Formula  Symmetry  Case  Functional  Remark  Result  measured
strontium lutetium iridium oxide (Sr₂LuIrO₆)  No. 14  (0 1 0) surface, top layer O, then O  r2SCAN  -  tensile surface stress τ averaged over in-plane directions -0.2 N/m  -
B-Ta₂O₅(0 0 1) surface  -  top layer O, then O, from the bulk band edges  r2SCAN  -  ionization potential (IP) 8.26 eV  -
intermetallic Pt₂ZrGa  No. 63  isolated Ba impurity  r2SCAN  it replaces Zr  dissolution energy at saturation 2.70 eV; change in volume on solute incorporation 14.2 Å³ per solute atom  -
indium aluminum antimonide (In₃AlSb₄)  No. 215  Sb-on-Al antisite  HSE06  -  (1+/2+) defect level above the top of the valence band 0.42 eV; (1+/2+) defect level below the bottom of the conduction band 0.41 eV; (0/1+) defect level above the top of the valence band 0.75 eV; (0/1+) defect level below the bottom of the conduction band 0.08 eV  -
lanthanum bismuth oxide (La₃BiO₃)  No. 12  (1 0 -2) surface, top layer 2 O, then O  r2SCAN  -  surface energy σ 0.72 J/m2  -
15R-ZnS(11-20) surface  -  top layer ZnS, then ZnS  r2SCAN  -  outward relaxation of surface S atoms relative to the slab center 0.12 Å; outward relaxation of surface Zn atoms relative to the slab center -0.43 Å  -
trirutile Li₂GeF₆  -  Ga incorporated on the Ge sublattice  r2SCAN with HSE06 band edges  further charges may be stable  number of unpaired electrons (q = 0) 1; number of unpaired electrons (q = -1) 0.00  -
hexagonal La2O3  P-3m1  Si on La's site next to Zr on La's site  HSE06  -  pair binding energy (Si(La)• + Zr(La)• → (Si(La)–Zr(La))••, energy released on pairing) 0.30 eV  -
bismuth scandium selenide (Bi₃ScSe₆)  No. 11  (1 0 0) surface, top layer BiSe, then Se, from the bulk band edges  r2SCAN+rVV10  -  EA 3.79 eV  -
scandium gold germanide (ScAuGe)  No. 186  (0001) surface, top layer Sc, then Ge  r2SCAN  -  WF 3.29 eV  -
Au2O3  Fdd2  interstitial Au  r2SCAN with HSE06 band edges  -  zero-phonon transition energy for electron capture by the q = +2 defect 1.85 eV; relaxation energy for electron capture in charge state +2 0.10 eV; PL band maximum ħω_max for radiative capture of a CBM electron in charge state +2 1.75 eV; full width at half maximum of the emission band at 300 K for electron capture at charge +2 0.17 eV  -
sodium neodymium osmium oxide (NaNd₂OsO₆)  No. 14  (1 1 -3) surface, top layer O, then 2 O  r2SCAN  4f moments left out  μ_loc (topmost Os atoms) 1.18 μ_B  -
Cu₃Mg(OH)₆Cl₂  No. 164  -  r2SCAN+rVV10  -  net magnetisation M of the isolated layer 3 μB per formula unit; layer thickness d (between outermost atomic centres) 4.05 Å; relaxation strain of the exfoliated layer 0.0 %; center-to-center distance between adjacent layers in the bulk 5.72 Å; closest atomic contact between neighboring layers 2.26 Å  -
manganese oxide (Mn₅O₈)  No. 12  (1 1 0) surface, top layer O, then O and Mn  r2SCAN+U  -  energy of the lowest unoccupied surface state below the CBM 0.35 eV; tensile surface stress τ averaged over in-plane directions 1.7 N/m  -
Nb₃TeI₄Cl₃  No. 156  -  r2SCAN+rVV10  -  relaxation strain of the exfoliated layer 0.2 %; center-to-center distance between adjacent layers in the bulk 6.69 Å; closest atomic contact between neighboring layers 3.66 Å  -
beta-Ga₂O₃  No. 12  complex of Cl incorporated on the O sublattice and Ge incorporated on the Ga sublattice  HSE06  shallow levels aren't counted  q_max (most positive stable charge) 2 e; lower limit of the stable charge-state range 0 e  -
tin telluride (SnTe)  No. 221  (1 1 1) surface, top layer a half-occupied layer of Sn, then Te  r2SCAN+rVV10  -  WF 4.70 eV  SnTe (cubic, Fm-3m): work function = 5.4 eV (298 K)
gold indium sulfide (AuInS)  No. 14  H at an interstitial site, in the growth that favours it most  r2SCAN with HSE06 band edges  further charges may be stable  formation energy (charge +1, Fermi level at VBM) 0.59 eV; formation energy (charge 0, Fermi level at VBM) 1.90 eV; formation energy (charge -1, Fermi level at VBM) 3.12 eV  -
strontium beryllium oxide (SrBe₃O₄)  No. 190  Pr incorporated on the Sr sublattice, in the growth that favours it most  r2SCAN with HSE06 band edges  further charges may be stable  defect formation energy E^f for a mid-gap Fermi level -1.09 eV  -
ferruccite (NaBF₄)  -  (1 0 0) surface, top layer F, then NaBF₂  r2SCAN  -  surface energy σ 0.16 J/m2  -
ZrHfSi  No. 140  substitutionally disordered alloy  r2SCAN  -  mean atomic volume 19.0 Å³/atom  -
zinc tin oxide (Zn₂SnO₄)  No. 91  Zn vacancy, site 4a at 0 0.22 0, in the growth that favours it most  r2SCAN with HSE06 band edges  -  formation energy (charge +2, Fermi level at VBM) 2.79 eV; formation energy (charge +1, Fermi level at VBM) 3.47 eV; formation energy (charge -1, Fermi level at VBM) 5.14 eV; formation energy (charge -2, Fermi level at VBM) 6.63 eV  -
α-quartz SiO₂  No. 154  complex of Hf incorporated on the Si sublattice and a Si vacancy  HSE06  Hf_Si–v_Si(-4) can rearrange into a lower defect; Hf_Si–v_Si(-4) has rearranged away from the named sites; Hf_Si–v_Si(-4) may not be converged; Hf_Si–v_Si can rearrange into a lower defect  defect magnetic moment μ in the q = -4 state 0 μ_B  -
bixbyite Sc₂O₃  -  complex of Mg incorporated on the Sc sublattice and H at an interstitial site  HSE06  shallow levels aren't counted  q_max (most positive stable charge) 1 e; lower limit of the stable charge-state range -2 e  -